Computed values

With BLYP, we obtain for NiPtAg4Cu10 in Pm, monoclinic (remark: doubtful: it includes the strain energy of another functional's geometry) an enthalpy of mixing ΔH_mix from the R3m end members NiAg2Cu5 and PtAg2Cu5 of -9.111 meV/atom.